compound, theory, remark, reaction enthalpy at 298 K [kJ/mol]
gas-phase CH3CH2I activation by Rh(CH2CHCH2)(CO)2 through oxidative addition to yield Rh(CH2CHCH2)(C2H5)I(CO)2, PBE0-D3(BJ)//ωB97X-D3(BJ), the same calculation in ωB97M-V missed its lab check on transition metals' reaction enthalpies; the path may end in a higher isomer of the product, -35.5